Calculated properties

HgCd4S5 (R3m), (11-20) surface by r2SCAN meta-GGA => adsorption energy of the undissociated H2 molecule with the r²SCAN meta-GGA -0.07 eV